{"compound": "aqueous cleavage of the Si-O bond of Si(CH2NH2)(OH)2-OSiH3 (a cluster model of a low-k film or a silane's monolayer) by HF2⁻", "system": "microsolvated by 3 extra waters, 1 mol/L etchant, associative route", "method": "LC-ωPBE-D3(BJ)/SMD//B3LYP-D4", "remark": "this method missed its lab check; the change with temperature is unreliable", "common logarithm of the transition-state theory (TST) rate per bond per second in 1 molar etchant at 80 °C": 5.2}
{"compound": "zinc substituted for aluminum at the (101)[010] symmetrical tilt grain boundary in theta-CuAl2", "system": "area per solute atom of 0.92 nm²", "method": "PBEsol", "remark": "not checked against measurements; a lower structure of the clean boundary exists", "free-surface minus interface segregation energy per solute atom (Rice-Wang, negative = embrittling), with the most stable site on either fracture surface [eV]": 0.08}
{"compound": "InGaZnO4 in the amorphous phase", "system": "Zn atom (bonded to 4 O; 3.72 Å from the defect) at interstitial H (charge +1; as a hydroxyl; nearest metals Zn at 2.3 Å, Ga at 2.4 Å, Zn at 2.8 Å, In at 3.0 Å and Ga at 3.1 Å)", "method": "r2SCAN", "remark": "such values missed their lab check; a learned potential made the glass; the structure isn't a minimum in HSE06; includes a lasting rearrangement of the glass", "⁶⁷Zn quadrupole coupling C_Q (eQV_zz/h) [MHz]": 22.3, "η (EFG)": 0.30}
{"compound": "bare hexagonal La2O3(0001)", "system": "reaction Hf(NMe2)4 → Hf(NMe2)3* + NMe2* (dissociative adsorption), surface supercell of 1.20 nm²", "method": "r2SCAN+rVV10", "remark": "this method missed its lab check on barriers; the saddle may be that of another motion", "energy barrier measured from the adsorbed state [eV]": 1.03, "ETS − E(separated reactants) [eV]": -1.63, "reverse reaction barrier [eV]": 0.02, "effective energy barrier (largest climb from any state to any later state on the path) [eV]": 1.03}
{"compound": "amorphous 2:2:1 indium-gallium-zinc oxide", "system": "O atom (bonded to 2 In and 1 Ga at 1.98 to 2.10 Å), pristine structure from quench run 2", "method": "HSE06 on r2SCAN geometries", "remark": "such values missed their lab check; a learned potential made the glass", "C_Q (e²qQ/h) of ¹⁷O [MHz]": 5.95}
{"compound": "Mo(110) with half a monolayer of O adsorbed at three-fold hollows in a (2×1) pattern", "system": "C atom (bonded to H, C and N; one of 2 alike) of intact adsorbed imidazole, surface concentration Γ = 0.89 nm⁻²", "method": "RPBE ΔSCF on r2SCAN+rVV10 geometries", "remark": "its lab check passed, but had no case like this; at best metastable, as a reacted form is lower", "Fermi-referenced C 1s XPS binding energy calibrated to a single measured peak [eV]": 285.51}
{"compound": "gas-phase ion-pair formation e⁻ + Ru(EtCp)Et → RuEt⁺ (rearranged) + EtCp⁻ + e⁻", "method": "ωB97M-V//ωB97X-D3(BJ)", "remark": "not checked against measurements", "Eth (thermochemical, 0 K) [eV]": 9.12}
{"compound": "free-standing (110) film of 11 cation layers cut from zinc blende (F-43m) ZnO", "system": "indices in the a, b, c = 4.5, 4.5, 4.5 Å setting, adsorbate-free", "method": "one-shot HSE06 on r2SCAN+rVV10 orbitals and geometries", "remark": "not checked against measurements; the k-mesh can miss a band edge", "Eea relative to the bulk conduction-band edge (mean of both sides) [eV]": 4.79}
{"compound": "reaction Ru(cymene)(chd)(g) + 43/2 O2(g) → Ru(s) + 16 CO2(g) + 11 H2O(g)", "system": "chd: 1,3-cyclohexadiene, cymene: p-cymene", "method": "optB88-vdW//rev-vdW-DF2", "remark": "this method missed its lab check, putting depositions too far uphill", "ΔE_elec of reaction [eV]": -88.43, "reaction free energy at 200 °C with each gas at 1 bar [eV]": -90.76, "reaction free energy at 300 °C with each gas at 1 bar [eV]": -91.35, "reaction free energy at 400 °C with each gas at 1 bar [eV]": -91.94}
{"compound": "the gas-phase dissociative ionization e⁻ + PH2(OMe) → PH(OMe)⁺ + H + 2 e⁻", "method": "ωB97M-V//ωB97X-D3(BJ)", "remark": "not checked against measurements", "Eth (thermochemical, 0 K) [eV]": 11.08}
{"compound": "amorphous 10:1:1 indium-gallium-zinc oxide", "system": "Ga atom (bonded to 4 O; to 5 O without the defect; 2.22 Å from the defect) at an O vacancy (charge 0; the missing O was bonded to 2 In and 1 Ga; nearest metals In at 1.7 Å, In at 1.8 Å, Ga at 2.2 Å, In at 3.6 Å and Zn at 3.8 Å)", "method": "HSE06 on r2SCAN geometries", "remark": "such values missed their lab check; a learned potential made the glass; it may ionize in a larger cell", "quadrupole interaction constant C_Q of the ⁷¹Ga nucleus [MHz]": 16.0}
{"compound": "α-cristobalite SiO2(101) with 4.9 Cl per nm²", "system": "reaction Cl* + SiMe3(NMe2) → NMe2* + SiMe3Cl (SiMe3(NMe2) = (dimethylamino)trimethylsilane), 1.63 nm² cell", "method": "rev-vdW-DF2//r2SCAN+rVV10", "remark": "not checked against measurements", "ΔE_rxn (separated reactants → adsorbed products) [eV]": -0.58, "ΔE, separated reactants → separated products [eV]": -0.35, "reaction energy from the separated reactants to the separated products, with the surface annealed [eV]": -0.46, "energy required to desorb the gaseous product [eV]": 0.23}
{"compound": "Ge:Sb (Fd-3m, [Sb] = 3.4×10²⁰ cm⁻³, 0.781% of Ge sites)", "system": "periodic neutral impurities, r2SCAN lattice of the undoped host, spin-orbit coupling neglected, conduction band minimum taken at the L point", "method": "TASK on r2SCAN geometries", "remark": "not checked against measurements", "εF − εc for rigid undoped-host bands at matched electron concentration [eV]": 0.275, "rigid-band DOS at EF of the host at the same n-type carrier concentration [per eV per cm³]": 2e+21}
{"compound": "self-diffusion in bulk Rh", "method": "r2SCAN", "remark": "this method missed its lab check", "vacancy formation energy of Rh [eV]": 1.81, "formation energy of the Rh self-interstitial atom (SIA) [eV]": 6.50}
{"compound": "an N dangling bond (backed by two Si) with added H near the interface of SiO2 on Si3N4", "system": "6.6 Å into the amorphous Si3N4 from interface 2", "method": "HISS", "remark": "one site in one model; a lower structure may be missing; not checked against measurements", "E_bind of H (isolated-atom reference, positive = stable against loss of the atom), same charge +1 with and without the atom [eV]": 3.82, "E_bind of H (isolated-atom reference, positive = stable against loss of the atom), same charge 0 with and without the atom [eV]": 4.87, "binding energy of H relative to a free H atom (positive if bound), Fermi level at the VBM of amorphous Si3N4 [eV]": 4.12, "dissociation energy for release of a free H atom, EF at midgap of a-Si3N4 [eV]": 4.22, "Eb(H) at EF = EC of a-Si3N4 (vs. free H atom, Eb > 0 means bound) [eV]": 1.58}
{"compound": "O vacancy with 2 N in place of 2 O beside it near the interface of amorphous SiO2 on amorphous InGaZnO4", "system": "in the amorphous InGaZnO4, 0.8 Å away from interface 1", "method": "HSE06", "remark": "one site in one model; a metastable level; includes a wider rearrangement of the stack; an unsure charge correction; this method missed its lab check", "(+3/+2) charge transition level above the VBM of amorphous InGaZnO4 [eV]": 2.05, "(+2/+1) charge transition level above the VBM of amorphous InGaZnO4 [eV]": 1.14}
{"compound": "anatase TiO2(001) hydroxylated to 4.7 terminal OH groups/nm²", "system": "surface O atom (bonded to Ti, and to Ti of the adsorbate; accepting an H bond from O; level with the adsorbate-free surface's top heavy atom) beside the adsorbed product of the step O-H* + Ti(NMe2)4 → O-Ti(NMe2)3* + HNMe2, surface concentration Γ = 0.78 nm⁻²", "method": "r2SCAN+rVV10", "remark": "the real surface's full reconstruction is left out; the product may have lower forms", "bond length d(O-Ti) [Å]": 1.78, "bond length between surface O and adsorbate Ti [Å]": 1.96, "d(H···A) of the H-bond accepted from O [Å]": 1.57}
{"compound": "β-Si3N4", "system": "Mn-for-Si substitution (Mn_Si), most stable configuration of each charge state", "method": "HSE06", "remark": "the supercell may bias an open shell's anisotropy; not checked against measurements", "algebraically smallest eigenvalue of Pij, the elastic dipole tensor, in the 0 charge state (positive if the crystal expands) [eV]": 3.1, "intermediate principal elastic dipole component, charge 0 (sign convention: positive = expansive) [eV]": 4.6, "elastic dipole tensor, max. principal value (q = 0, > 0 for expansion) [eV]": 13.6}
{"compound": "isolated neutral Kr–Tc atom pair", "system": "lowest electronic state found, relative to the separated-atom limit", "method": "scalar-relativistic Hartree-Fock", "remark": "not checked against measurements", "pair interaction energy at an interatomic distance of 0.3 Å [eV]": 9595.0, "pair interaction energy at an interatomic distance of 0.35 Å [eV]": 6416.6, "pair interaction energy at an interatomic distance of 0.4 Å [eV]": 4517.6, "pair interaction energy at an interatomic distance of 0.45 Å [eV]": 3268.8, "pair interaction energy at an interatomic distance of 0.5 Å [eV]": 2329.1, "pair interaction energy at an interatomic distance of 0.6 Å [eV]": 1269.4}
{"compound": "wurtzite GaN", "system": "P-for-N substitution (P_N), uncharged defects at 1E20/cm3, mean over crystal directions", "method": "r2SCAN + T-matrix and Boltzmann transport", "remark": "this method missed its lab check", "lattice thermal conductivity at 300 K with a boundary scattering length of 20 nm [W m⁻¹ K⁻¹]": 17.8, "lattice thermal conductivity at 300 K with a boundary scattering length of 100 nm [W m⁻¹ K⁻¹]": 43.1, "lattice thermal conductivity at 300 K with a boundary scattering length of 1000 nm [W m⁻¹ K⁻¹]": 93.0}
{"compound": "the gas-phase dissociative ionization e⁻ + GaEt2Cl → GaEtCl⁺ + C2H5 + 2 e⁻", "method": "r2SCAN-D4//ωB97X-D3(BJ)", "remark": "not checked against measurements", "Eth (thermochemical, 0 K) [eV]": 9.62}
{"compound": "lanthanum- and titanium-doped Pca2_1 ZrO2 with the two dopants on 6.25% and 3.12% of the cation sites respectively and 1.56% of the O sites vacant for charge compensation", "system": "0 GPa, Zr29La2TiO63 quasirandom supercell, single configuration", "method": "HSE06", "mean static k value at fixed strain": 27.1, "εaa(0) at fixed strain, a being the long axis": 22.5, "constant-strain static dielectric constant, b-axis component": 28.3, "static dielectric constant along the polar c axis at fixed strain": 30.6}
{"compound": "gas-phase reaction CH3N(CH3)CH2CH2NCH2 → HN(CH3)2 + CH2CHNCH2", "method": "r2SCAN+rVV10//PBE0-D3(BJ)", "remark": "not checked against measurements", "enthalpy change for the reaction at 298 K [kJ mol⁻¹]": 64.1}
{"compound": "bare Ge(001)-2×1 surface", "system": "reaction PH3(g) → PH2* + H* (dissociative adsorption; PH2 goes to the Ge atom and H to the Sn atom) at neighbouring atoms of two dimers in one row (bare Ge and bare Sn), surface supercell of 2.56 nm²", "method": "transition-state theory on RPBE//r2SCAN+rVV10", "remark": "r2SCAN+rVV10 missed its lab check on barriers", "log10 of the reaction rate per free site in s⁻¹ from the gas at 1 Torr and 300 °C": -2.2, "log10 of the reaction rate per free site in s⁻¹ from the gas at 1 Torr and 400 °C": -1.5, "log10 of the reaction rate per free site in s⁻¹ from the gas at 1 Torr and 500 °C": -1.0, "log10 k (s⁻¹) for barrier crossing from the adsorbed state, 300 °C": 5.6, "log10 k (s⁻¹) for barrier crossing from the adsorbed state, 400 °C": 6.6, "log10 k (s⁻¹) for barrier crossing from the adsorbed state, 500 °C": 7.4}
{"compound": "asymmetric 101° grain boundary (-1 -2 0)/(0 2 1) in C49 ZrSi2", "method": "LAK + Landauer transport", "remark": "the same calculation in r2SCAN missed its lab check on pure metals' clean boundaries; a form of nearly equal energy has another resistance; may not be converged", "ASR (area-specific resistance) [fΩ m²]": 5.79, "mean electron reflectivity seen from the (-1 -2 0) grain [%]": 62.5, "mean electron reflectivity seen from the (0 2 1) grain [%]": 68.0, "Landauer conductance divided by cross-sectional area [×10¹⁵ S/m²]": 0.1127}
{"compound": "gas-phase reaction Sn(NMe2)3(OH) → Sn(NMe2)2(OH) + NMe2", "method": "ωB97M(2)//PBE0-D3(BJ)", "remark": "not checked against measurements", "BDE at 298 K [kJ mol⁻¹]": 244.4}
{"compound": "CaCu2Ge2", "space_group": "I4/mmm, #139", "method": "LAK", "remark": "not checked against measurements", "G/A (ballistic) across (001) [×10¹⁵ S/m²]": 0.676, "G/A (ballistic) across (100) [×10¹⁵ S/m²]": 0.541, "G/A (ballistic) across (110) [×10¹⁵ S/m²]": 0.541, "G/A (ballistic) across (101) [×10¹⁵ S/m²]": 0.571, "G/A (ballistic) across (111) [×10¹⁵ S/m²]": 0.555, "average Sharvin conductance per unit area over all plane orientations [×10¹⁵ S/m²]": 0.595}
{"compound": "Si-terminated CoSi2(111) with an adlayer of CN", "system": "A = 1.12 nm²", "method": "r2SCAN+rVV10//rev-vdW-DF2", "remark": "not checked against measurements; the surface itself rearranges; at best metastable in rev-vdW-DF2; lies above a mixture of thinner and denser layers in rev-vdW-DF2", "integral formation energy per adsorbate at 12.6 nm⁻² coverage, vs. CH4(g), NH3(g) and H2(g) [eV]": 3.42}
{"compound": "gaseous ReBr3", "system": "name: rhenium tribromide", "method": "ωB97M-V//ωB97X-D3(BJ)", "ground state multiplicity M": 5}
{"compound": "isolated neutral K–Sc atom pair", "system": "interaction energy as a fraction of the bare internuclear repulsion, lowest state identified", "method": "scalar-relativistic r2SCAN", "remark": "not checked against measurements", "V(r)/[Z₁Z₂e²/(4πε₀r)] at a separation of 0.2 Å": 0.270, "V(r)/[Z₁Z₂e²/(4πε₀r)] at a separation of 0.25 Å": 0.217, "V(r)/[Z₁Z₂e²/(4πε₀r)] at a separation of 0.3 Å": 0.172, "V(r)/[Z₁Z₂e²/(4πε₀r)] at a separation of 0.35 Å": 0.137, "V(r)/[Z₁Z₂e²/(4πε₀r)] at a separation of 0.4 Å": 0.112, "V(r)/[Z₁Z₂e²/(4πε₀r)] at a separation of 0.45 Å": 0.0916}
{"compound": "gas-phase dissociative ionization e⁻ + CH2(SiMe3)2 → (CH3)3SiCH2Si(CH2)(CH3)2 + H⁺ + 2 e⁻", "system": "parent molecule: bis(trimethylsilyl)methane", "method": "CCSD(T)//ωB97X-D3(BJ)", "remark": "not checked against measurements", "Eth (thermochemical, 0 K) [eV]": 17.90}
{"compound": "ZrO2 glass", "system": "reaction Zr-O + NH3 → Zr-NH2 + H-O of one molecule with one Zr-O bond, attack on Zr bonded to 6 O, cleaving one typical 2.04 Å bond to O that links 3 Zr, at 106° and 142° to that bond", "method": "r2SCAN+rVV10", "remark": "a learned potential made the glass; other bonds change too; the molecule splits at another bond first; the attacked bond doesn't fully break", "ΔZPE of reaction (vs. free molecule + bare glass) [eV]": 0.12}